Calculated properties

Compound  Case  Method  Remark  Isotropic 17O hyperfine parameter at the most spin-polarized atom in charge state +1 [MHz]
regular O atom (as a self-trapping site) near the interface of amorphous HfO2 on amorphous SiO2  at a depth of 1.1 Å in amorphous HfO2 from interface 1, 2-fold coordinated by Hf  HSE06 hybrid DFT  one site in one model; this method missed its lab check  -41.4